DFT results

- RhRb4O4 [C2/m, #12]: DFT-HSE06 net magnetic moment 0.33 μB per atom
- WTaSSe3 [P-3m1, #164], Sb substitutional on Se (Sb_Se) (site 2 of 3), 1 of 18 replaced: r2SCAN+D3(BJ) substitution energy 2.25 eV
- NbMnZn2O6 [P1, #1]: DFT-PBEsol (remark: doubtful) mean electron effective mass 1.06 electron masses
- AlGa2N3 [Pm, #6], neutral Ga vacancy (V_Ga) (site 4 of 4), pure-element reservoirs, 48-atom supercell: DFT (LDA) (remark: doubtful: it includes the strain energy of another functional's geometry) formation energy 7.80 eV
- V9Cu [Cmmm]: DFT-PBEsol lowest optical phonon at the zone centre (negative if imaginary) 42.70 cm⁻¹
- SnHfS4 [Pmc2_1, #26], isolated sheet, 2 ML: HSE06+D3 cleavage energy 0.23 J/m²
- Ca10N4Se3S [P1]: DFT-HSE06 volume 21.6 Å³ per atom
- Al8Nb [R3m, #160], distant pair: vdW-DF3-opt1 density of states within about 0.4 eV of the Fermi level 0.443 states/eV per atom